Q: What does DFT-HSE06 give for KZn4As2P (R-3m)?
A: The calculated E_g is 0.54 eV.

Q: What does HSE06 with spin-orbit coupling give for Rb3InBi2 (Ibam, no. 72)?
A: The calculated E_g is 0.12 eV.

Task: estimate the DFT-r2SCAN result for AcNbO4 (I41/a, no. 88).
Answer: calculated E_g 4.96 eV

Task: estimate the DFT-HSE06 result for calcium gallogermanate (Ca3Ga2Ge4O14) (C2, no. 5).
Answer: calculated E_g 5.03 eV